Simulation summary

WTa3Se8 in P-6m2, No. 187 was studied in mBEEF (remark: doubtful: it includes the strain energy of another functional's geometry), where its ΔEf equals -0.66 eV per atom.